First-principles data

We ran DFT-r2SCAN on Co3 Pt1 (space group P4/mmm) and found that its magnetization M is 1.54 μ_B/atom.

When Co1 Mo1 Ta1 (space group Imma) (1/1 SL) is calculated with PET-OMat-S (machine-learned potential), the incompressibility is 213 GPa.

We ran HSE06+D3 on a 2D sheet of S2 Sb2 Te1 (bilayer, 0° twist, S atop S) and found that its ionization potential (IP) is 6.13 eV.

We ran DFT-HSE06 on Co1 Fe2 Pt3 (space group P4/mmm) and found that its computed E<sub>gap</sub> is 0.00 eV.

When Hf2Ti2Te3Se3 (space group Pm) (1 + 1 superlattice) is calculated with TASK, the electronic density of states near the Fermi level (within about 0.4 eV) is 0.544 states/eV per atom.

We ran DFT-HSE06 on Ca1 Ge1 Pd2 Si1 (space group I4mm) and found that its electronic density of states near the Fermi level (within about 0.4 eV) is 0.415 states/eV per atom.

We ran HSE06+D3(BJ) on LiTlBr2Cl2 (space group Cm) (1 + 1 superlattice) and found that its enthalpy of formation is -1.18 eV per atom.

When Al3 Hf1 Zr1 (space group Cc) (2/2 SL) is calculated with vdW-DF3-opt1, the electronic density of states near the Fermi level (within about 0.4 eV) is 0.564 states/eV per atom.